{"formula": "Y2RuMg", "sg": "P4/mmm", "xc": "DFT-r2SCAN", "resistivity at 300 K [μΩ cm]": 20.6}
{"formula": "ordered MgS0.5Te0.5", "sg": "R-3m", "xc": "vdW-DF2", "calculated smallest direct gap [eV]": 1.286}